CaIn$_{4}$LaNi$_{2}$ (Amm2)
functional: r²SCAN
plasma frequency ω$_{p}$: 3.43 eV
√⟨v_F²⟩: 4.40 ×10⁵ m/s
resistivity–mean free path product (ρλ): 20.0 ×10⁻¹⁶ Ω m²
lowest plasma frequency ω$_{p}$: 3.38 eV
largest intraband plasma frequency: 3.52 eV
product of resistivity and electron mean free path along the most favourable axis: 19.8 ×10⁻¹⁶ Ω m²